Calculated properties

crystal & case & method & remark & apparent activation energy relative to the gas-phase reactant [eV] \\
\hline
elementary step HI* → H* + I* on Cl/Rh(111) (Cl precoverage 7.0 nm⁻²) & 1.01 nm² cell & RPBE//rev-vdW-DF2 & any barrier to entering the layer is left out & 0.76 \\
Si$_{3}$H$_{8}$* → SiH$_{3}$SiH$_{2}$SiH$_{2}$* + H* on Ni/Si-terminated NiSi(111) with 1.7 preadsorbed CH$_{2}$CHCH$_{2}$ per nm² & 1.16 nm² cell & RPBE//rev-vdW-DF2 & the saddle has no imaginary mode on a rigid slab; any barrier to entering the layer is left out; the saddle is mainly another motion than the bond's breaking & 0.55 \\
elementary step MoO$_{2}$Br$_{2}$* → MoOBr$_{2}$* + O* on the Si termination of tetragonal MoSi$_{2}$(112) at 19.4 nm⁻² Mo precoverage & 1.24 nm² cell & rev-vdW-DF2 & this method missed its lab check on clean surfaces' barriers; the barrier may be far too high, as the path may not begin at the reactant's lowest pose & -6.54 \\
step HCOOH* → HCOO* + H* on DMBD-precovered Ru(0001) (1.3 DMBD/nm²) & 1.59 nm² cell, dmbd: 2,3-dimethylbutadiene & RPBE//rev-vdW-DF2 & any barrier to entering the layer is left out & 0.18 \\